orthorhombic N3Sc2Y(001) surface (Cmcm), 4.7-Å-thick slab by PBE -> ionization potential 3.12 eV
monoclinic GaAlO3 (C2/m), (100) surface, 17.7 Å film by HSE06@PBE -> ionization potential 8.42 eV
ordered GeSe0.25S0.75, ultrathin sheet by PBE -> ionization potential 4.80 eV
tetragonal ordered Ga0.2Al0.8P(100) surface (I-4m2), 3.9-Å-thick slab by revPBE+D3(BJ) -> ionization potential 5.91 eV